| Compound | Symmetry | Case | Theory | Remark | Result |
|---|---|---|---|---|---|
| cubic ordered Mg0.75Hg0.25S | P-43m, no. 215 | at 2 GPa | r2SCAN | - | average volume per atom 22.7 A^3/atom |
| Mo3As2P | P-62c | - | rev-vdW-DF2 | - | average volume per atom 15.6 A^3/atom |
| HfNiSi4 | R-3m | on the lattice of TiNiSi4 | HSE06 | doubtful: the average over energy may be far from the value at the Fermi level itself, and can even change the other way | electronic DOS in a window of about ±0.2 eV centered on the Fermi energy 0.215 states/eV per atom |
| rhombohedral strontium nickel silicide SrNi2Si | R-3m, no. 166 | - | PBEsol | - | product of resistivity and electron mean free path, averaged over directions 9.977 10⁻¹⁶ Ω m²; in-plane ρ_0 × λ (⊥ c) 6.980 10⁻¹⁶ Ω m²; ρλ along the c-axis 70.68 10⁻¹⁶ Ω m²; Poisson's ratio from the Hill-averaged bulk and shear moduli 0.306; polycrystalline P-wave velocity 5.003 km/s; aggregate shear-wave velocity V_S 2.645 km/s |
| cubic intermetallic Na2InPb | F-43m, no. 216 | - | PBEsol | without LO-TO splitting | maximum zone-center phonon frequency (no LO-TO splitting) 152 cm-1 |
| orthorhombic Hf3GeC | Cmcm, no. 63 | - | HSE06 | - | calculated band-gap energy 0.00 eV |
| orthorhombic intermetallic Pd9AlIn2 | Immm, no. 71 | +0.8% biaxial strain in the (001) plane | HSEsol | - | electronic DOS in a window of about ±0.4 eV centered on the Fermi energy 0.281 states/eV per atom; strain-induced change in total energy 1.224 meV atom⁻¹; mean in-plane normal stress in the tension-positive convention 1.478 GPa |
| orthorhombic copper tin telluride Cu2SnTe3 | Imm2, no. 44 | - | r2SCAN | without LO-TO splitting | maximum zone-center phonon frequency (no LO-TO splitting) 185 cm-1 |